{"formula": "gaseous BF3(OMe2)", "case": "name: (dimethyl ether)trifluoroboron", "xc": "ωB97X-D3(BJ)", "boron–fluorine distance (centre to ligand) [Å]": 1.361, "B–O distance [Å]": 1.685, "min ∠F-B-F [deg]": 115, "∠(F–B–F)_max [deg]": 116, "F-B-O bond angle [deg]": 103}
{"formula": "GaCu2Sr", "sg": "R-3m", "xc": "r²SCAN + Boltzmann transport with electron-phonon scattering", "remark": "this method missed its lab check on Hall coefficients for a constant mean free path; so anisotropic that a polycrystal's value can lie far from the mean; may not be converged; the functionals disagree on the Hall coefficient's sign", "low-field ordinary Hall constant at 295 K for a field applied along the a direction (positive if hole-like) [×10⁻¹⁰ m³/C]": 0.201, "normal Hall coefficient at 295 K in a weak magnetic field parallel to c (negative for n-type conduction) [×10⁻¹⁰ m³/C]": 0.204, "ordinary ⟨R_H⟩ (295 K, B → 0, orientation average) [×10⁻¹⁰ m³/C]": 0.202, "lattice-scattering-limited Hall mobility at 295 K based on averages over directions [cm2/V·s]": 1.4}
{"formula": "gaseous AlF2(PMe3)", "case": "name: difluoro(trimethylphosphine)aluminium", "xc": "ωB97M-V//ωB97X-D3(BJ)", "remark": "not checked against measurements", "adiabatic electron affinity (anion is a weakly bound complex of fragments) [eV]": 1.38}
{"formula": "N on O's site in amorphous Ga-Zn oxide (Ga:Zn = 5:1)", "case": "at an O site originally bonded to Ga at 1.90 Å, Ga at 1.92 Å, Zn at 2.01 Å, Zn at 2.12 Å", "xc": "HISS", "remark": "a learned potential made the glass; not checked against measurements, and a related check on crystals missed; a single hole may be bound too weakly; one site in one model", "charge-state transition level (0/+1) under the CBM [eV]": 1.78, "charge-state transition level (-1/0) under the CBM [eV]": 2.14, "charge-state transition level (0/+1) referenced to the VBM [eV]": 2.57, "charge-state transition level (-1/0) referenced to the VBM [eV]": 2.21}